DFT-LDA run on RbCdInBr6 (space group P312) (remark: doubtful: it includes the strain energy of another functional's geometry) finished: formation energy = -1.3 eV/atom
r2SCAN+D3(BJ)+SOC run on monoclinic Sc₃Hf₂ZrP₆ (space group No. 12) (remark: doubtful: it includes the strain energy of another functional's geometry) finished: formation energy = -1.6 eV/atom
DFT (PBEsol) run on CuAl6Ge2 (space group P-62m) finished: formation energy = 0.0 eV/atom
rev-vdW-DF2 run on tetragonal ordered Sn₀.₂₅Ge₀.₁₂₅Si₀.₆₂₅ (space group No. 111) (remark: doubtful: it includes the strain energy of another functional's geometry) finished: formation energy = 0.1 eV/atom